Computed values

a single Cu adatom on Ti(0001) under 1.5% of biaxial tension was studied in DFT-PBEsol, where its shortest distance to an Ti atom at the most stable adsorption site equals 2.52 angstrom, its z_ad − z_top(clean) at the lowest-energy site equals 1.80 angstrom and its absolute value of the Hirshfeld-projected spin moment on the adatom, most stable site equals 0.02 μ_B. a lone S ad-atom directly on TiN(100), with no layer in between was studied in r2SCAN+rVV10 (remark: the program warned about an electronic state), where its shortest distance to an Ti atom at the most stable adsorption site equals 2.13 angstrom, its z_ad − z_top(clean) at the lowest-energy site equals 2.53 angstrom, its net Bader charge at the lowest-energy adsorption site equals -0.89 e and its absolute value of the Hirshfeld-projected spin moment on the adatom, most stable site equals 0.00 μ_B.